DFT results

Q: What does DFT-PBEsol give for an atomically thin sheet of TiSn3S8 (at the lattice parameters of ZrSn3S8)?
A: The ionization energy is 6.51 eV.

Task: estimate the MACE-MPA-0 (machine-learned potential) result for ordered Cd0.2Zn0.8Se [R3m, rhombohedral] ((0001) plane strained biaxially by -1.5%).
Answer: strain-induced change in total energy 3.780 meV per atom and average of the two in-plane principal stresses (tension taken as positive) -1.655 GPa

Q: What does PBE+D3(BJ) give for In3GaSe3S [P3m1]?
A: The lattice constant a is 3.927 angstrom, the c-axis lattice parameter is 16.30 angstrom, the ρ_calc is 5.210 g cm⁻³, the average nearest-neighbour interatomic distance is 2.586 angstrom, the shortest center-to-vertex distance in the In coordination polyhedron is 2.545 angstrom and the longest center-to-vertex distance in the In coordination polyhedron is 2.786 angstrom.

Task: estimate the PET-OMat-S (machine-learned potential) result for Au3Sn2Sb2 [Cm, monoclinic] (remark: without LO-TO splitting).
Answer: maximum zone-center phonon frequency (no LO-TO splitting) 131 cm-1

Task: estimate the rSCAN result for CuAu-ordered Ga0.5Al0.5As ((001) plane strained biaxially by -0.5%).
Answer: hole conductivity effective mass (directional harmonic mean) 0.190 m_0, strain-induced change in total energy 1.089 meV per atom and average of the two in-plane principal stresses (tension taken as positive) -0.616 GPa

Task: estimate the DFT-PBE result for WAl12 [Im-3, cubic].
Answer: average volume per atom 16.8 Å³ per atom

Task: estimate the GW (G₀W₀@PBEsol) result for KNbO3 [Pm-3m] (+2.25% biaxial strain in the (001) plane).
Answer: computed direct gap Eg,dir 3.132 eV

Task: estimate the r²SCAN+rVV10 result for PbSnO2 [P4/nmm, tetragonal].
Answer: elastic stiffness c33 29.90 GPa, elastic stiffness c44 24.27 GPa and Poisson's ratio νH in the Hill approximation 0.273

Q: What does DFT-PBEsol give for Pb2Ir2O5 [P4/mmm, tetragonal]?
A: The formation enthalpy is -0.61 eV/atom.

Task: estimate the PET-MAD-S 1.6 (machine-learned potential) result for KTiPBr2 [P-6m2, hexagonal] (at the lattice parameters of KHfPBr2).
Answer: K0 28 GPa

Task: estimate the DFT-HSE06 result for epsilon-FeSi [P2_13, cubic] ((111) plane strained biaxially by +0.5%) (remark: doubtful: the k-points may have missed a band edge, or a crossing of bands).
Answer: computed Eg 1.44 eV
As measured, unstrained FeSi (P213) has a band gap of 0.04 eV (approximate, correlated semiconductor, low-temperature gap).

Q: What does GFN1-xTB (tight binding) give for InGa2N3 [P6_3mc, hexagonal]?
A: The average volume per atom is 14.3 Å³ per atom.

Q: What does PET-MAD-S 1.6 (machine-learned potential) give for Li2HN [R3m]?
A: The formation enthalpy is -0.50 eV/atom.
Experimentally, Li2HN (cubic) has a formation enthalpy of -221 kJ/mol (298 K).

Task: estimate the DFT-PBEsol result for NaLiCu2Se2 [Immm].
Answer: average volume per atom 25.0 Å³ per atom

Q: What does SevenNet-l3i5 (machine-learned potential) give for Ba2ZrSnO6 [P4/mmm, tetragonal] (remark: without LO-TO splitting)?
A: The maximum zone-center phonon frequency (no LO-TO splitting) is 725 cm-1.

Task: estimate the WC result for LaFeNi4 [P-6m2, hexagonal].
Answer: computed Eg 0.00 eV